Calculated properties

Task: estimate the MS2 result for SnAu<sub>2</sub>Mn in Fm-3m.
Answer: volume 18.0 Å³/atom